First-principles data

According to r2SCAN+rVV10, Ga2LaRh3 (No. 191) has a spin polarization of the current (negative for minority spin) of 0.0 %, a v_F (rms) of 6.01 10⁵ m/s, a lowest Drude plasma frequency in any crystal direction of 3.38 eV, a ρ × λ of 11.4 10⁻¹⁶ Ω m², a ρ × λ (best axis) of 5.6 10⁻¹⁶ Ω m² and a ρλ along the worst axis of 24.3 10⁻¹⁶ Ω m².